formula & case & functional & remark & result \\
\hline
CCN* → C2* + N* on Ru(10-15) & - & rev-vdW-DF2 & this method missed its lab check & E_TS − E_IS, with the adsorbed reactant as initial state 1.45 eV \\
the reaction NiCp2* → Ni(Cp)* + (Cp)* on Ni-terminated δ-Ni2Si(100) (axes b < a < c) & - & RPBE//rev-vdW-DF2 & DFT didn't follow the whole path; the saddle is mainly another motion than the bond's breaking & E_TS − E_IS, with the adsorbed reactant as initial state 1.12 eV; apparent activation energy relative to the gas-phase reactant 0.70 eV \\
NbF₄_ads → NbF₃_ads + F_ads on silicon-terminated NbSi₂(10-12) & - & optB88-vdW//rev-vdW-DF2 & the same calculation in rev-vdW-DF2 missed its lab check; the surface itself rearranges & E_TS − E_IS, with the adsorbed reactant as initial state 0.45 eV \\
NO* → N* + O* on Ru/Si-terminated CsCl-type RuSi(110) & - & rev-vdW-DF2 & this method missed its lab check & E_TS − E_IS, with the adsorbed reactant as initial state 0.66 eV \\
the reaction CCCC* → 2 C2* on Si-terminated NiSi2(111) & - & r2SCAN+rVV10//rev-vdW-DF2 & the same calculation in rev-vdW-DF2 missed its lab check; the surface itself rearranges & E_TS − E_IS, with the adsorbed reactant as initial state 0.75 eV \\
the reaction CH3CH(CH3)CH3* → CH3CH(CH2)CH3* + H* on Al/Sc-terminated Al3Sc(111) & - & rev-vdW-DF2 & this method missed its lab check & E_TS − E_IS, with the adsorbed reactant as initial state 1.30 eV; apparent activation energy relative to the gas-phase reactant 0.86 eV \\
CNH₂(ads) → CNH(ads) + H(ads) on IrAl(110) with mixed Al/Ir termination & - & rev-vdW-DF2 & this method missed its lab check & E_TS − E_IS, with the adsorbed reactant as initial state 1.29 eV \\
SiClI* → SiCl* + I* on the Si-terminated C54-TiSi₂(111) surface & - & rev-vdW-DF2 & this method missed its lab check & E_TS − E_IS, with the adsorbed reactant as initial state 0.43 eV \\
Ti(CH₃)Cl₃(ads) → Ti(CH₂)Cl₃(ads) + H(ads) on TiN(100) with mixed N/Ti termination & - & RPBE//rev-vdW-DF2 & - & E_TS − E_IS, with the adsorbed reactant as initial state 1.44 eV; apparent activation energy relative to the gas-phase reactant -0.19 eV \\
elementary step CH₂NH₂* + * → CH₂* + NH₂* on Ni(111) & - & RPBE//rev-vdW-DF2 & - & E_TS − E_IS, with the adsorbed reactant as initial state 1.21 eV \\
cleavage of CH₂C* into CH₂* and adsorbed carbon on θ-CuAl₂(001) terminated by Al & - & rev-vdW-DF2 & this method missed its lab check & E_TS − E_IS, with the adsorbed reactant as initial state 1.72 eV \\
the reaction SiHCl* → SiCl* + H* on Si-terminated Mo5Si3(110) & - & RPBE//rev-vdW-DF2 & - & E_TS − E_IS, with the adsorbed reactant as initial state 0.40 eV \\
reaction H2* → 2 H* on Si-terminated CoSi2(111) precovered with 16.1 Si per nm² & 1.12 nm² cell & rev-vdW-DF2 & this method missed its lab check on clean surfaces' barriers & E_TS − E_IS, with the adsorbed reactant as initial state 0.75 eV; reverse activation barrier from the separately adsorbed products 1.49 eV; apparent activation energy relative to the gas-phase reactant 0.71 eV \\
the reaction Co(CH2CHCH2)* → Co(CH2CHCH)* + H* on Co/Si-terminated CoSi(100) & - & optB88-vdW//rev-vdW-DF2 & the same calculation in rev-vdW-DF2 missed its lab check & E_TS − E_IS, with the adsorbed reactant as initial state 0.75 eV \\
reaction Hf(N(CH3)2)(NH2)* → Hf(HN(CH3)2)(NH)* on Hf/N-terminated HfN(100) & - & rev-vdW-DF2 & this method missed its lab check; the program warned about an electronic state & E_TS − E_IS, with the adsorbed reactant as initial state 2.08 eV \\
the reaction NH* → H* + N* on Ni/Si-terminated NiSi(111) & - & optB88-vdW//rev-vdW-DF2 & the same calculation in rev-vdW-DF2 missed its lab check & E_TS − E_IS, with the adsorbed reactant as initial state 1.47 eV \\